Calculated properties

monoclinic (P21/c) HfO2 with Sr on 9.38% of the cation sites and compensating vacancies on 4.69% of the O sites (stress-free, one quasi-random Hf29Sr3O61 cell) was studied in HSE06 on r²SCAN+rVV10 geometries (remark: not checked against measurements; the polar phase is strongly distorted), where its energy relative to the polar orthorhombic Pca2_1 phase equals -69.1 meV per formula unit.

La-Nb co-doped Pbcn HfO$_{2}$ (3.12 cat.% La, 3.12 cat.% Nb) (0 GPa, Hf$_{30}$LaNbO$_{64}$ quasirandom supercell, single configuration) was studied in DFT-PBEsol (remark: not checked against measurements), where its energy relative to the polar orthorhombic Pca2_1 phase equals 53.7 meV per formula unit.

Within HSE06 on r²SCAN+rVV10 geometries, tetragonal (P42/nmc) HfO2 with In on 6.25% of the cation sites and Nb on 6.25% of the cation sites (stress-free, one quasi-random Hf28In2Nb2O64 cell) (remark: the same calculation in r2SCAN+rVV10 missed its lab check; the tetragonal cell is distorted, and is tetragonal only on average) is found to have an energy relative to the polar orthorhombic Pca2_1 phase of 55.5 meV per formula unit.

P42/nmc tetragonal ZrO$_{2}$, Sr on 3.12% of cation sites, compensating O vacancies on 1.56% of O sites (0 GPa, Zr$_{31}$SrO$_{63}$ quasirandom supercell, single configuration) was studied in HSE06 on r²SCAN+rVV10 geometries (remark: the same calculation in r2SCAN+rVV10 missed its lab check), where its energy relative to the polar orthorhombic Pca2_1 phase equals 22.7 meV per formula unit.

Within DFT-r2SCAN, monoclinic (P21/c) Hf0.5Zr0.5O2 with Sc on 6.25% of the cation sites and compensating vacancies on 1.56% of the O sites (stress-free, one quasi-random Hf15Zr15Sc2O63 cell) (remark: not checked against measurements) is found to have an energy relative to the polar orthorhombic Pca2_1 phase of -55.2 meV per formula unit.

lutetium-doped Hf$_{0.5}$Zr$_{0.5}$O$_{2}$, antipolar orthorhombic phase (Pbca), 18.8% of cation sites doped, 4.69% of oxygen sites vacant as compensation (0 GPa, Hf$_{13}$Zr$_{13}$Lu$_{6}$O$_{61}$ quasirandom supercell, single configuration) was studied in DFT-r2SCAN (remark: not checked against measurements; the polar phase is strongly distorted; a more distorted form of the stress-free antipolar phase is lower), where its energy relative to the polar orthorhombic Pca2_1 phase equals -13.9 meV per formula unit.

Within r²SCAN+rVV10, ZrO$_{2}$ in the monoclinic P21/c phase with cation-site fractions of 6.25% Y and 6.25% Ga and a compensating O-site vacancy fraction of 3.12% (0 GPa, Zr$_{28}$Y$_{2}$Ga$_{2}$O$_{62}$ quasirandom supercell, single configuration) (remark: not checked against measurements) is found to have an energy relative to the polar orthorhombic Pca2_1 phase of -18.3 meV per formula unit.

Pb:HfO$_{2}$ in the non-polar Pbcn phase, with Pb on 9.38% of cation sites and compensating V_O on 4.69% of O sites (0 GPa, Hf$_{29}$Pb$_{3}$O$_{61}$ quasirandom supercell, single configuration) was studied in r²SCAN+rVV10 (remark: not checked against measurements), where its energy relative to the polar orthorhombic Pca2_1 phase equals 72.9 meV per formula unit.